An O atom (bonded to 4 Zn; 3.13 Å from the defect) at an O vacancy (charge 0; the missing O was bonded to 1 In, 1 Ga and 1 Zn; nearest metals Ga at 1.7 Å, Zn at 1.8 Å, In at 2.4 Å, Zn at 3.2 Å and In at 3.4 Å) in amorphous InGaZnO4 (a-InGaZnO4) was studied in HSE06 on r2SCAN geometries (remark: such values missed their lab check; a learned potential made the glass), where its ¹⁷O NMR quadrupolar coupling parameter C_Q equals -1.83 MHz.